Computed values

Crystal, Space group, System, Functional, Result
δ-Pd2Al3, P-3m1, "(01-11) surface, slab: large", the study of adsorption in BEEF-vdW (on RPBE's structures), σ_BEEF-vdW(ΔE_ads(H)) 0.09 eV; BEEF-vdW ensemble standard deviation of the CO adsorption energy 0.11 eV; BEEF-vdW ensemble spread of the difference between the H* and CO* binding energies 0.06 eV
Mg₆Rh, "Cmcm, No. 63", -, r²SCAN, volume per atom 20.3 Å³ per atom
BeGe₂N₄Zn, "I4̄, No. 82", -, r²SCAN, heat of formation -0.50 eV atom⁻¹
Cl₇K₃Mg₂, "I4/mmm, No. 139", -, HSE, calculated smallest direct gap 6.59 eV